Simulation summary

Task: estimate the RPBE result for the (130) surface of Zr3GaN [Cmcm].
Answer: adsorption energy of H by RPBE -1.116 eV

Q: What does RPBE give for the (001) surface of HfMoN [P4/nmm]?
A: The adsorption energy of H by RPBE is 0.442 eV.

Q: What does RPBE give for a (111)-oriented half-Heusler NiZnSb surface?
A: The adsorption energy of H by RPBE is -0.17 eV, the adsorption energy of CH3 by RPBE is 0.68 eV and the adsorption energy of H less that of CH3 by RPBE is -0.85 eV.

Task: estimate the RPBE result for a (201)-oriented Fe2CoB2 surface [P4/mbm].
Answer: adsorption energy of H by RPBE -0.34 eV, adsorption energy of Cl by RPBE -0.74 eV and adsorption energy of H less that of Cl by RPBE 0.40 eV

Q: What does RPBE give for the (02-21) surface of YCo12B6 [R-3m]?
A: The adsorption energy of H by RPBE is -0.71 eV, the adsorption energy of S by RPBE is -2.252 eV and the adsorption energy of H less that of S by RPBE is 1.55 eV.

Task: estimate the RPBE result for a (0001)-oriented ZrAl4C4 surface [P-3m1].
Answer: adsorption energy of H by RPBE -0.45 eV

Q: What does RPBE give for a (20-1)-oriented Pd8Ga2Te surface [C2/m]?
A: The adsorption energy of H by RPBE is -0.32 eV, the adsorption energy of S by RPBE is -1.089 eV and the adsorption energy of H less that of S by RPBE is 0.77 eV.

Task: estimate the RPBE result for a (10-14)-oriented Sc16O15 surface [R-3m].
Answer: adsorption energy of H by RPBE -0.57 eV

Task: estimate the RPBE result for a (110)-oriented Ag2HgGeTe4 surface [I-4] (remark: relaxed again to a volume 14% larger than its try's).
Answer: adsorption energy of H by RPBE 0.60 eV

Q: What does RPBE give for a (010)-oriented MnCo6Al5 surface [Cmmm]?
A: The adsorption energy of H by RPBE is -0.54 eV.

Task: estimate the RPBE result for a (102)-oriented stannite CuZn2GaSe4 surface.
Answer: adsorption energy of H by RPBE 0.47 eV

Q: What does RPBE give for Sr3Ni2Ga3 [C2/m]?
A: The adsorption energy of H by RPBE is -0.46 eV.

Task: estimate the RPBE result for a (010)-oriented NaSr2Ga7 surface [C222] (remark: relaxed again to a volume 9% larger than its try's).
Answer: adsorption energy of H by RPBE 0.02 eV

Task: estimate the RPBE result for the (102) surface of Mn3CoRu2As3 [Amm2].
Answer: adsorption energy of H by RPBE -0.53 eV, adsorption energy of CO by RPBE -1.343 eV and adsorption energy of H less that of CO by RPBE 0.81 eV

Q: What does RPBE give for 1H-CaAlSi?
A: The adsorption energy of H by RPBE is -0.45 eV.

Q: What does RPBE give for a (100)-oriented MnGa2 surface [P4/mmm]?
A: The adsorption energy of H by RPBE is -0.27 eV, the adsorption energy of OH by RPBE is -0.28 eV and the adsorption energy of H less that of OH by RPBE is 0.00 eV.

Q: What does RPBE give for a (31-3)-oriented Cu5Au5Al2 surface [C2/m] (slab: large)?
A: The adsorption energy of H by RPBE is -0.02 eV, the adsorption energy of S by RPBE is -1.22 eV and the adsorption energy of H less that of S by RPBE is 1.20 eV.

Task: estimate the RPBE result for a (11-21)-oriented GdIrIn surface [P-62m].
Answer: adsorption energy of H by RPBE -0.43 eV, adsorption energy of CO by RPBE -1.814 eV and adsorption energy of H less that of CO by RPBE 1.38 eV

Task: estimate the RPBE result for a (101)-oriented ZrFeSi surface [Pnma].
Answer: adsorption energy of H by RPBE -0.972 eV

Q: What does RPBE give for a (110)-oriented D03 Fe3Si surface?
A: The adsorption energy of H by RPBE is -0.68 eV, the adsorption energy of CH3 by RPBE is 0.49 eV and the adsorption energy of H less that of CH3 by RPBE is -1.18 eV.

Q: What does RPBE give for a (0001)-oriented PdTe2 surface [P-3m1]?
A: The adsorption energy of H by RPBE is 0.57 eV, the adsorption energy of N by RPBE is 2.51 eV and the adsorption energy of H less that of N by RPBE is -1.941 eV.

Q: What does RPBE give for a (201)-oriented Mg2MnPd5 surface [Pbam]?
A: The adsorption energy of H by RPBE is -0.41 eV.

Task: estimate the RPBE result for a (20-1)-oriented Sc2Mn3Ir surface [C2/m].
Answer: adsorption energy of H by RPBE -0.63 eV, adsorption energy of S by RPBE -2.594 eV and adsorption energy of H less that of S by RPBE 1.97 eV

Task: estimate the RPBE result for the (010) surface of WNi [P21/m] (slab: large).
Answer: adsorption energy of H by RPBE -0.69 eV

Task: estimate the RPBE result for a (103)-oriented HoFe2Ge2 surface [I4/mmm].
Answer: adsorption energy of H by RPBE 0.20 eV, adsorption energy of OH by RPBE -0.57 eV and adsorption energy of H less that of OH by RPBE 0.77 eV

Task: estimate the RPBE result for a (001)-oriented DyZrSb surface [I4/mmm].
Answer: adsorption energy of H by RPBE -0.32 eV, adsorption energy of Cl by RPBE -2.32 eV and adsorption energy of H less that of Cl by RPBE 2.00 eV

Task: estimate the RPBE result for a (100)-oriented Ni2Se surface [Cmcm] (slab: large).
Answer: adsorption energy of H by RPBE -0.63 eV, adsorption energy of S by RPBE -2.357 eV and adsorption energy of H less that of S by RPBE 1.73 eV

Task: estimate the RPBE result for a (10-12)-oriented BaZnGe surface [P6_3/mmc].
Answer: adsorption energy of H by RPBE -0.54 eV

Q: What does RPBE give for the (110) surface of V2MoRu [Fm-3m]?
A: The adsorption energy of H by RPBE is -0.702 eV, the adsorption energy of CO by RPBE is -1.78 eV and the adsorption energy of H less that of CO by RPBE is 1.08 eV.

Task: estimate the RPBE result for the (211) surface of ErPd3S4 [Pm-3n].
Answer: adsorption energy of H by RPBE 0.11 eV

Q: What does RPBE give for MoB3 [R-3m]?
A: The adsorption energy of H by RPBE is -1.02 eV, the adsorption energy of OH by RPBE is -1.44 eV and the adsorption energy of H less that of OH by RPBE is 0.42 eV.

Task: estimate the RPBE result for a (0001)-oriented ScMn6Ge6 surface [P6/mmm].
Answer: adsorption energy of H by RPBE -0.71 eV, adsorption energy of N by RPBE -0.68 eV and adsorption energy of H less that of N by RPBE -0.034 eV